Computed values

Q: What does DFT (r2SCAN) give for vacant O site near the boundary between non-crystalline Al2O3 and non-crystalline SiO2 (1.7 Å into the amorphous SiO2 from interface 1, at a site bonded to 2 Si) (remark: one site in one model; a metastable level in HSE06; the same calculation in HSE06 missed its lab check)?
A: The (+1/0) charge transition level above the VBM of amorphous Al2O3 is 1.50 eV.

Q: What does r²SCAN+rVV10 give for the etch step HF(g) → F (on 1 W) + H (on 2 W) (HF breaking its H-F bond) on clean W(110) surface (1.13 nm² cell)?
A: The r(F-H) at the TS, bond broken is 1.14 Å and the lower bound for the TS imaginary mode (magnitude) is 898 cm⁻¹.

Task: estimate the HSE06 (relaxed in HSE06) result for a substitutional nitrogen impurity (N_O) in amorphous In-Ga-Zn-O of composition In:Ga:Zn = 1:4:1 (at an O site originally bonded to Ga at 1.83 Å, Ga at 1.87 Å, Ga at 1.97 Å) (remark: a learned potential made the glass; not checked against measurements, and a related check on crystals missed; one site in one model).
Answer: U_eff -0.08 eV

Task: estimate the PBEsol with a finer k-mesh on r²SCAN+rVV10 geometries result for a shorted capacitor of tetragonal (P4mm) BaTiO3 (001) between Ir-ended IrAl(001) electrodes (17 cation planes thick, ending in BaO, CsCl-type IrAl strained to fit the film, abrupt single-domain model) (remark: the same calculation in HSE06 missed its lab check; the electrode is strained by up to 6.2%; carriers spilled into the film in r2SCAN+rVV10, so barriers and fields reflect a pinned band edge, not the interface).
Answer: electron Schottky barrier height with polarization pointing away from the interface -0.25 eV, n-type SBH (polarization into the interface) 0.57 eV, p-type SBH (polarization away from the interface) 2.09 eV and Φp (P pointing toward the interface) 1.28 eV

Q: What does transition-state theory on r²SCAN+rVV10 give for the reaction O-H* + HfCl4 → O-HfCl3* + HCl at a full inhibitor layer of butanethiol (bound by BuSH + OH* → C4H9S* + H2O; 4.1 per nm²), less one molecule per cell, on OH-terminated a-MoO3 (4.1 OH/nm²) as a model for molybdenum native oxide (1.46 nm² cell, gas at 10 Pa) (remark: not checked against measurements; from a constrained structure, not a true saddle; one patch of a glass that a learned potential made; the products lie above the transition state; the separated products may be too high; with estimated vibrations)?
A: The log10 of the net turnover frequency in s⁻¹ at 150 °C, neglecting competing reactions is 2.8, the log10 of the net turnover frequency in s⁻¹ at 250 °C, neglecting competing reactions is 4.0 and the log10 of the net turnover frequency in s⁻¹ at 350 °C, neglecting competing reactions is 3.9.

Q: What does HSE06 (partly with r²SCAN force constants) + T-matrix and Boltzmann transport give for Ti substituting for C (TiC) in zinc blende carborundum (charge +2, Ti relaxed off the site, like an interstitial beside a vacancy, no free-carrier scattering) (remark: the same calculation in r2SCAN missed its lab check on dopants that give free carriers; the defect's scattering is probably a little low; may not be converged in the phonon mesh; rough, as it's largely extrapolated to long waves; from a small supercell, whose images affect the defect strongly)?
A: The phonon heat conductivity for 1 × 10²¹ defects per cubic centimeter at 300 K is 77.0 W/m·K.

Q: What does r²SCAN+rVV10 give for a free-standing Hf0.5Zr0.5O2 slab (parent phase: tetragonal P42/nmc, orientation: (101), cation layers: 4) (indexed on a 3.6 × 3.6 × 5.2 Å cell, Hf and Zr in alternate planes, bare) (remark: not checked against measurements)?
A: The ECoN in cation layer 1 (numbered from the side with the higher vacuum level) is 6.1, the ECoN in cation layer 2 (numbered from the side with the higher vacuum level) is 7.1, the ECoN in cation layer 3 (numbered from the side with the higher vacuum level) is 7.1 and the ECoN in cation layer 4 (numbered from the side with the higher vacuum level) is 6.1.

Q: What does ωB97M-V//ωB97X-D3(BJ) give for the ligand redistribution BCl3(g) + AlH(CH3)2(g) → BHCl2(g) + Al(CH3)2Cl(g) (remark: not checked against measurements)?
A: The molar reaction enthalpy ΔrH at T = 298 K is -98.9 kJ mol⁻¹, the molar Gibbs energy change on reaction at 100 °C and a pressure of 1 bar is -102.7 kJ mol⁻¹, the molar Gibbs energy change on reaction at 200 °C and a pressure of 1 bar is -103.5 kJ mol⁻¹, the molar Gibbs energy change on reaction at 300 °C and a pressure of 1 bar is -104.3 kJ mol⁻¹ and the molar Gibbs energy change on reaction at 400 °C and a pressure of 1 bar is -105.0 kJ mol⁻¹.

Task: estimate the detailed balance with unit sticking on optB88-vdW//rev-vdW-DF2 result for iPr-dad adsorbed on Co/Si-terminated CoSi2(110) (iPr-dad: 1,4-diisopropyl-1,4-diazabutadiene) (remark: the same calculation in rev-vdW-DF2 missed its lab check on binding energies).
Answer: log10(k_des/s⁻¹) at 200 °C -8.0, log10(k_des/s⁻¹) at 300 °C -3.1 and log10(k_des/s⁻¹) at 400 °C 0.3

Q: What does rev-vdW-DF2 give for CH3CH2CH2CH2* dissociation to CH3CH2CH2CH* + H* at the (211) surface of iridium (remark: this method missed its lab check)?
A: The activation energy (Ea) relative to the adsorbed reactant state is 0.07 eV.

Q: What does HSE06-D3//r²SCAN+rVV10 give for AlCl3 adsorbate on dimerized Si0.5Ge0.5(100), 2×1 reconstruction, every dimer atom carrying exactly one H (coverage 0.82 per nm², intact) (remark: not checked against measurements; one random arrangement of the alloy; counts from the monomer, though the vapour can be largely dimers)?
A: The Ead (negative values indicate attraction to the surface) is -0.99 eV.

Q: What does DFT (r2SCAN) give for an In atom (bonded to 6 O; 2.97 Å from the defect) at interstitial H (charge -1; as H on metal; nearest metals Ga at 1.6 Å, Zn at 1.8 Å, Ga at 2.9 Å, In at 3.0 Å and Ga at 3.2 Å) in InGaZnO4 in the amorphous state (remark: not checked against measurements; a learned potential made the glass; usually not the lowest form at this charge; without the cell's charged background, about 0.2 eV higher per unit of positive charge; with the core hole its sign may differ)?
A: The In 1s XPS binding energy shift (initial-state approximation) referenced to the mean of all In sites in the defect-free film is -0.28 eV and the initial-state In 1s core-level binding energy shift relative to the same atom in the defect-free structure is 0.03 eV.

Q: What does rev-vdW-DF2 give for AlMe2(OiPr) adsorbed on bare C54-TiSi2(001) (coverage 0.64 per nm², intact) (remark: the thin slab distorts; the surface is metastable, as it has a lower form; a bond of the surface opens)?
A: The closest bonding distance of adsorbate O to surface Ti is 2.09 Å.

Task: estimate the DFT (r2SCAN) result for Mn substituting for Cu at the (211) twin boundary in θ-CuAl2 (substituting on the most compressed Cu site, one solute atom per 0.74 nm²) (remark: not checked against measurements).
Answer: segregation energy relative to a substitutional site in bulk CuAl2 (negative = favorable segregation) 0.23 eV

Q: What does r²SCAN+rVV10 give for single cobalt atom on free-standing graphene with a divacancy whose 4 rim carbons each carry one H (where it lands)?
A: The q_Bader(Co) is 0.46 e, the Hirshfeld spin moment of Co is 2.56 μB, the total spin magnetic moment is 3 μB and the shortest Co-C distance is 2.12 Å.

Q: What does optB88-vdW on rev-vdW-DF2 geometries give for an ordered monolayer of the phosphonic acid C7H9O3P (R-PO(OH)2 → RPO3H* + H*, R = benzyl, H* on a surface anion) on adsorbate-free Cu2O(111) (remark: not checked against measurements; a non-stoichiometric surface may be more stable; a small difference, which magnifies errors; at one density or more, not every molecule is bonded to the surface; at one density or more, protons moved, so the layer isn't quite the equation's product; at one density or more, includes a rearrangement of the surface)?
A: The reaction energy per additional molecule as coverage goes from 3.23 to 4.84 nm⁻² (negative if favourable) is -1.8 eV.

Task: estimate the scalar-relativistic LDA result for a free pair of neutral copper and tantalum atoms (lowest electronic state found, head-on collision, by centre-of-mass energy) (remark: not checked against measurements).
Answer: classical turning point at 300 eV 0.855 Å, classical turning point at 1000 eV 0.647 Å and classical turning point at 3000 eV 0.4732 Å

Task: estimate the scalar-relativistic CCSD(T) result for an isolated pair of neutral F and K atoms (lowest electronic state found, relative to the separate atoms) (remark: not checked against measurements).
Answer: energy relative to the separated atoms at R = 1.5 Å 0.696 eV, energy relative to the separated atoms at R = 1.6 Å -1.483 eV and energy relative to the separated atoms at R = 1.8 Å -3.918 eV

Task: estimate the PBEsol (partly with r²SCAN force constants) + T-matrix and Boltzmann transport result for Ru on Ge's site in diamond-cubic Ge (Fd-3m) (neutral, 1e20 defects/cm³) (remark: the same calculation in r2SCAN missed its lab check; from a small supercell, whose images affect the defect strongly; the host's gap nearly or wholly closes in this functional; sensitive to a small gap between the defect's levels).
Answer: LTC at 300 K with the defect modelled solely by its mass difference ΔM 47.5 W/m·K and lattice thermal conductivity κL at 300 K including only the force-constant perturbation of the defect 39.7 W/m·K

Q: What does HSE06 on r²SCAN+rVV10 geometries give for 3R-stacked bilayer MoSe2 (AbA BcB) (under a vertical pressure of 1 GPa, sites lettered from the bottom, anions in capitals) (remark: not checked against measurements)?
A: The EVB(K) − E_(VB−1)(K) is 68 meV and the site-averaged interlayer electrostatic potential difference φ_upper − φ_lower is -58.7 mV.

Task: estimate the transition-state theory on r²SCAN+rVV10 result for the etch step (*O)SiF3 + H2O(g) → *OH + SiF3(OH)(g) (H2O breaking the last Si-O back bond; once the site has reacted with 2 HF) on amorphous SiO2 with 4.1 OH per nm² (at a site where one Si atom starts bonded to F at 1.56, F at 1.57, F at 1.57, O at 1.60 Å, 1.45 nm² cell) (remark: this method missed its lab check on barriers; one patch of a glass that a learned potential made; one site of one small amorphous model; the surface is metastable, as it has a lower form).
Answer: log10 of the rate of passing over the activation barrier in s⁻¹ per available site, gas reactant at 1 Torr, 25 °C -7.7, log10 of the rate of passing over the activation barrier in s⁻¹ per available site, gas reactant at 1 Torr, 250 °C -4.0, log10 of the rate of passing over the activation barrier in s⁻¹ per available site, gas reactant at 1 Torr, 600 °C -1.9, log10 of the first-order rate constant in s⁻¹ for reaction of the adsorbed reactant at 25 °C -4.3, log10 of the first-order rate constant in s⁻¹ for reaction of the adsorbed reactant at 250 °C 3.0 and log10 of the first-order rate constant in s⁻¹ for reaction of the adsorbed reactant at 600 °C 6.9

Q: What does ωB97M-V//r²SCAN+rVV10 give for the reaction Zr(acac)* + 3 F* → ZrF3(acac)(g) at the added Zr atom (originally bonded to 6 F) on β-ZrF4(100) with one additional formula unit of ZrF4 (1.54 nm² cell) (remark: not checked against measurements)?
A: The E_des(etch product) is 2.68 eV.

Task: estimate the scalar-relativistic Hartree-Fock result for a free pair of neutral technetium and gold atoms (lowest electronic state found, classical scattering by the repulsive part of the potential, by centre-of-mass energy) (remark: not checked against measurements).
Answer: transport cross section at 100 eV 5.32 Å², transport cross section at 300 eV 3.44 Å², transport cross section at 1000 eV 2.03 Å² and transport cross section at 3000 eV 1.15 Å²

Q: What does rev-vdW-DF2 give for NbH3Cp adsorbed on Si-terminated NbSi2(10-12) (remark: this method missed its lab check; the surface itself rearranges)?
A: The formation energy E_f with respect to solid niobium and gaseous CH4 and H2 is 2.78 eV.

Task: estimate the HSE06-D3(BJ)//r²SCAN+rVV10 result for the bare (110) surface of rutile SnO2 (1.29 nm² cell) (remark: sensitive to the slab's thickness).
Answer: valence band maximum of the slab relative to vacuum -8.65 eV and conduction band minimum of the slab relative to vacuum -6.22 eV

Q: What does ωB97M-V//ωB97X-D3(BJ) give for the CO⁺ + Rh(SiH3)(CO)3 + 2e⁻ fragmentation channel of gas-phase Rh(SiH3)(CO)4 under electron impact (remark: not checked against measurements)?
A: The 0 K thermochemical threshold energy is 14.88 eV.

Q: What does ωB97M-V//ωB97X-D3(BJ) give for the gas-phase dissociation Zr(CH2tBu)Cl3⁺ (rearranged) → ZrCl3⁺ + CH2tBu (remark: not checked against measurements)?
A: The dissociation energy D_0 is 2.09 eV.

Task: estimate the LC-ωPBE-D3(BJ)/SMD//B3LYP-D4 result for the aqueous cleavage of the Si-O bond of SiH-O at a corner of the cage Si4O6, whose other corners bear H (a cluster model of hydrogen silsesquioxane) by HF2⁻ (3 further explicit waters, etchant at 1 mol/L, associative path) (remark: this method missed its lab check; the change with temperature is unreliable; rough, as its top isn't a saddle).
Answer: log10 of the pseudo-first-order Eyring rate constant per bond in s⁻¹ at 80 °C and 1 mol/L etchant 6.3

Task: estimate the DFT (r2SCAN) result for an O atom (bonded to 3 In and 1 Ga; 3.41 Å from the defect) at interstitial H (charge -1; as a hydroxyl; nearest metals In at 2.7 Å, In at 2.7 Å, Ga at 2.9 Å, In at 3.0 Å and In at 3.0 Å) in non-crystalline In-Ga oxide of metal composition In:Ga = 1:1 (remark: not checked against measurements; a learned potential made the glass; metals trap two of the electrons, and in HSE06 such forms are almost never as stable as charge +1; without the cell's charged background, about 0.2 eV higher per unit of positive charge; with the core hole its sign may differ).
Answer: O 1s XPS binding energy shift (initial-state approximation) referenced to the mean of all O sites in the defect-free film 0.61 eV and initial-state O 1s core-level binding energy shift relative to the same atom in the defect-free structure -0.03 eV

Task: estimate the ωB97M-V//ωB97X-D3(BJ) result for Si⁺ production in the gas phase through e⁻ + SiS → Si⁺ + S + 2e⁻ (remark: not checked against measurements).
Answer: 0 K thermochemical threshold energy 14.28 eV

Task: estimate the scalar-relativistic MP2 result for a free pair of neutral boron and sulfur atoms (lowest electronic state found, relative to the separate atoms) (remark: not checked against measurements).
Answer: energy relative to the separated atoms at R = 0.3 Å 881.8 eV, energy relative to the separated atoms at R = 0.35 Å 614.8 eV, energy relative to the separated atoms at R = 0.4 Å 438.0 eV, energy relative to the separated atoms at R = 0.45 Å 319.2 eV, energy relative to the separated atoms at R = 0.5 Å 238.2 eV and energy relative to the separated atoms at R = 0.6 Å 142.1 eV

Task: estimate the r²SCAN+rVV10 result for CH3 over a complete fcc-hollow H adlayer on Ru(0001) (coverage 0.99 per nm², reacted: CH4 (with H from the surface, unbound)) (remark: not checked against measurements; other products may be lower).
Answer: reactive chemisorption energy, gas-phase reference (negative = exothermic) -1.94 eV